Simulation summary

| Formula | Symmetry | Case | Functional | Power factor S²σ at optimal electron doping at 300 K for a relaxation time of 10 fs [μW/(cm K²)] | (S²σ)_max for electron doping along the highest-PF axis (CRTA, τ = 10 fs, T = 300 K) [μW/(cm K²)] | Hole conductivity effective mass m*c (p = 10²⁰ cm⁻³, T = 300 K) [m₀] | Maximum p-type power factor at 300 K (τ = 10 fs) [μW/(cm K²)] | p-type PF_max (best axis, 300 K, τ = 10 fs) [μW/(cm K²)] |
|---|---|---|---|---|---|---|---|---|
| tetragonal GaInN2 | #115 | temperature: 300, doping: 20 | r2SCAN with spin-orbit coupling | 0.9 | 1.3 | 1.04 | 4.9 | 7.3 |